crystal; symmetry; system; functional; remark; result
tetragonal CaCo2Ga2; I4/mmm; fixed CaCo2Si2 cell; HSE06; -; density of states within about 0.2 eV of the Fermi level 0.444 states/eV per atom
TiSe2; R-3m; +1.6% biaxial strain in the (0001) plane; r2SCAN+rVV10; doubtful: the average over energy may be far from the value at the Fermi level itself, and can even change the other way; density of states within about 0.2 eV of the Fermi level 0.194 states/eV per atom
trigonal La2Au6Al; P-3m1; ε_[0001] = -0.8%, uniaxial; r2SCAN+rVV10+SOC; -; density of states within about 0.2 eV of the Fermi level 0.410 states/eV per atom
orthorhombic TiNi3; Pmmn; -; LDA; doubtful: the average over energy may be far from the value at the Fermi level itself, and can even change the other way; density of states within about 0.2 eV of the Fermi level 0.502 states/eV per atom
rhombohedral MgCu3S2Se2; R3m; -; HSE06; -; density of states within about 0.2 eV of the Fermi level 0.519 states/eV per atom
monoclinic HgTcF6; C2/m; under +3.38% shear between [001] and [010]; MGGAC; doubtful: the average over energy may be far from the value at the Fermi level itself, and can even change the other way; density of states within about 0.2 eV of the Fermi level 0.983 states/eV per atom
RuPd3GeSi3; R3; on the lattice of RuCo3GeSi3; LDA; -; density of states within about 0.2 eV of the Fermi level 0.313 states/eV per atom
tetragonal MnFe4Al3; P4/mmm; ε_[001] = +1%, uniaxial; PBEsol; doubtful: the run may have ended in a false, metastable or unconverged electronic or spin state; "density of states within about 0.2 eV of the Fermi level 1.108 states/eV per atom; spin polarisation near the Fermi level 18.15 %; magnetocrystalline anisotropy (positive for an easy axis) 0.007 meV/atom; magnetocrystalline anisotropy per volume (positive for an easy axis) 0.093 MJ/m³; orbital moment of the most magnetic element 0.016 μB"
tetragonal Mg2RuCu; P4/mmm; +2% isotropic strain within the (110) plane; PBEsol; -; "density of states within about 0.2 eV of the Fermi level 0.464 states/eV per atom; mean Fermi velocity 4.374 10⁵ m/s; energy relative to the unstrained cell 6.364 meV/atom; mean in-plane stress, positive in tension 3.490 GPa"
rhombohedral Fe5Co2Pt; R3m; +1.5% isotropic strain within the (0001) plane; HSE06; -; "density of states within about 0.2 eV of the Fermi level 0.266 states/eV per atom; spin polarisation near the Fermi level -9.71 %; largest spin moment on one atom 3.382 μB; energy relative to the unstrained cell 6.107 meV/atom; mean in-plane stress, positive in tension 5.191 GPa"
rhombohedral SnSTe; R-3m; -; rVV10; -; "density of states within about 0.2 eV of the Fermi level 0.476 states/eV per atom; energy relative to the P2/m structure 37.73 meV/atom"
cubic perovskite BaFeO3; -; ε_[001] = -1.2%, uniaxial; LDA; -; "density of states within about 0.2 eV of the Fermi level 0.232 states/eV per atom; spin polarisation near the Fermi level -19.68 %; largest spin moment on one atom 2.843 μB"
tetragonal SrAuAl2Ge; I4mm; external pressure of 0.5 GPa; LAK; -; density of states within about 0.2 eV of the Fermi level 0.230 states/eV per atom
rhombohedral Pb2Se3; R-3c; (0001) plane strained biaxially by +1%, remaining dimensions unchanged; rev-vdW-DF2; -; "density of states within about 0.2 eV of the Fermi level 0.984 states/eV per atom; energy relative to the unstrained cell 1.607 meV/atom; mean in-plane stress, positive in tension 0.860 GPa"
monoclinic ZrTiTe4; P2/m; -; HSE06+D3(BJ); doubtful: the average over energy may be far from the value at the Fermi level itself, and can even change the other way; density of states within about 0.2 eV of the Fermi level 0.199 states/eV per atom
tetragonal Hg5Al2; I4/mmm; external pressure of 2.5 GPa; HSE06; -; density of states within about 0.2 eV of the Fermi level 0.311 states/eV per atom
tetragonal FePt6Au; P4/mmm; -; WC; doubtful; "density of states within about 0.2 eV of the Fermi level 0.899 states/eV per atom; spin polarisation near the Fermi level -12.58 %"
monoclinic SrCd2Sn2; P2_1/m; fixed SrZn2Sn2 cell; r2SCAN+SOC; -; density of states within about 0.2 eV of the Fermi level 0.158 states/eV per atom
Cu2Al; C2/c; -; PBEsol; -; density of states within about 0.2 eV of the Fermi level 0.299 states/eV per atom
trigonal HfNbCGe; P-3m1; fixed HfNbCSn cell; PBEsol; -; density of states within about 0.2 eV of the Fermi level 0.405 states/eV per atom
tetragonal IrMn8; I4/mmm; fixed IrNi8 cell; HSE06; -; density of states within about 0.2 eV of the Fermi level 0.756 states/eV per atom
orthorhombic OsB2; Pmmn; fixed FeB2 cell; optPBE-vdW; -; density of states within about 0.2 eV of the Fermi level 0.264 states/eV per atom
tetragonal Ru8Ni; I4/mmm; -; HSE06; -; density of states within about 0.2 eV of the Fermi level 0.803 states/eV per atom
MoCo3Si4; R3; +1% biaxial strain in the (0001) plane; r2SCAN; -; "density of states within about 0.2 eV of the Fermi level 0.710 states/eV per atom; energy relative to the unstrained cell 2.545 meV/atom; mean in-plane stress, positive in tension 3.258 GPa"
monoclinic ZrMo2Se4Te2; Cm; +3% isotropic strain within the (010) plane; BEEF-vdW; -; density of states within about 0.2 eV of the Fermi level 0.458 states/eV per atom
cubic TaCo2Cu; Fm-3m; -; HSE12s; -; density of states within about 0.2 eV of the Fermi level 0.097 states/eV per atom
rhombohedral TiMoCN; R3m; external pressure of 3 GPa; LDA; -; "density of states within about 0.2 eV of the Fermi level 0.384 states/eV per atom; mean Fermi velocity 5.421 10⁵ m/s"
orthorhombic Hf2TaC2N; Imm2; -; MS-PBEl; -; density of states within about 0.2 eV of the Fermi level 0.262 states/eV per atom
tetragonal V8Re; I4/mmm; -; HSE12s; -; density of states within about 0.2 eV of the Fermi level 1.016 states/eV per atom
WRh2; I4/mmm; -; HSE06; -; "density of states within about 0.2 eV of the Fermi level 0.516 states/eV per atom; mean Fermi velocity 7.395 10⁵ m/s; shear modulus (Hill average) 145.7 GPa; Young's modulus (Hill average) 375.5 GPa; elastic constant C11 558.5 GPa; elastic constant C12 139.7 GPa"
hexagonal ScIrAl; P-62m; -; PBEsol; -; density of states within about 0.2 eV of the Fermi level 0.664 states/eV per atom
rhombohedral Hg6Cu; R-3m; -; r2SCAN; -; density of states within about 0.2 eV of the Fermi level 0.287 states/eV per atom